SrBaHf2O6 [P4/mmm] was studied in LAK, where its calculated band gap equals 4.48 eV.

Within r2SCAN, BeZn4Te5 [I-4] is found to have a formation energy of -0.54 eV/atom.

U2N2S [P-3m1] was studied in PBEsol, where its formation energy equals -1.60 eV/atom.

9R perovskite barium metasilicate ((0001) biaxial strain, ε∥ = +1.5%, ε⊥ = 0) was studied in HSE06, where its calculated smallest direct gap equals 5.248 eV, its hole mass (harmonic mean over directions) equals 1.804 m_e and its mean in-plane stress, positive in tension equals 5.131 GPa.

KBaSb [F-43m] was studied in SOGGA, where its mean electron effective mass equals 0.22 m_e.

Within MACE-MPA-0 (machine-learned potential), Eu2In6Cd [P-3m1] is found to have a lowest optical phonon at the zone centre (negative if imaginary) of 25.67 cm⁻¹.

Ba3MgFe2O9 [P-3m1] was studied in AM05, where its net magnetic moment equals 0.00 μB/atom.

Within PBEsol, LiLuPtGe [F-43m] (remark: without LO-TO splitting) is found to have a highest zone-center phonon frequency of 351 cm-1.

Within r2SCAN, SnGePb6 [Pmm2] (at p = 1 GPa) is found to have a volume of 37.5 Å³/atom.

AuInS2 [P4_2/m] (+1% (001) biaxial strain) was studied in MGGAC, where its mean electron effective mass equals 1.45 m_e.

Within r2SCAN+D3(BJ), Ta3ReS6Se2 [Imm2] is found to have a density of states within about 0.4 eV of the Fermi level of 0.337 states/eV per atom.

Within BEEF-vdW, Zr4C2PSe [P-6m2] is found to have a density of states within about 0.2 eV of the Fermi level of 0.384 states/eV per atom.

Within r2SCAN+SOC, Ti8MnWCo2 [C2/m] is found to have a calculated band gap of 0.00 eV.

ZnTiCl6 [Fm-3m] was studied in TASK (remark: doubtful), where its mean electron effective mass equals 2.52 m_e.

Within PET-OMat-S (machine-learned potential), Ta2W3TiC6 [P4mm] is found to have a lowest optical phonon at the zone centre (negative if imaginary) of 70.09 cm⁻¹.

Within SevenNet-0 (machine-learned potential), Fe7Pt2Co5 [P4/mmm] (at p = 12 GPa) (remark: doubtful: it relaxed to a cell whose proportions differ from the given one's by over 8%) is found to have a volume of 10.7 Å³/atom.